Calculated properties

At the rev-vdW-DF2 level, AlB2-type B2Sc (P6/mmm, hexagonal) shows a formation energy of -0.90 eV per atom. When B2Sc (P6/mmm) is measured, the formation enthalpy is -307 kJ/mol, or -1.061 eV/atom (AlB2 type, solution calorimetry).
At the PET-OMat-S (machine-learned potential) level, C5Si4Ta2 (R-3m, rhombohedral) (remark: doubtful: it includes the strain energy of another functional's geometry) shows a formation energy of -0.03 eV per atom.